{"compound": "WTiO4", "space_group": "Cmmm", "system": "(010) surface, 13.7 Å film", "method": "DFT-LDA", "density of states within about 0.2 eV of the Fermi energy [states/eV per atom]": 0.624}
{"compound": "PdPtSi₂(100) surface", "space_group": "Pmn2₁", "system": "film thickness 3.6 Å", "method": "GGA-PBEsol", "density of states within about 0.2 eV of the Fermi energy [states/eV per atom]": 0.640}